InW3 (Fm-3m)
functional: GGA-PBEsol
remark: doubtful: the cell and its end members may not have kept one structure
mixing enthalpy (reference states: W and In, both in space group Im$\bar{3}$m): 567.7 meV atom⁻¹